Computed values

Al₂PSb (R3m, no. 160), (0001) in-plane biaxial strain of +0.5%; LDA; volume: 24.2 Å³/atom
AlPN₂, two-dimensional (2D) nanosheet, +1.6% in-plane biaxial strain; r2SCAN; mean electron mass: 0.28 m_e
InAlSe₂ (Cm, no. 8), +2% [100] uniaxial strain, lateral dimensions fixed; PBE+D3(BJ); mean electron mass: 0.30 m_e
Sn₂Ge₃Te₅ (C2/m, no. 12), (001) in-plane biaxial strain of +1.5%; PBEsol; energy relative to the unstrained cell: 3.919 meV/atom; mean in-plane stress, positive in tension: 1.546 GPa